First-principles data

r2SCAN meta-GGA run on Ca-Pd-Sn compound CaPdSn2 [Cmcm, #63] finished: volume = 23.2 A^3/atom